First-principles data

orthorhombic BiTaTe4 (space group Pmn21), (100) face, 5.8 Å thick layer
functional: GGA-PBEsol
ionization potential (IP): 4.79 eV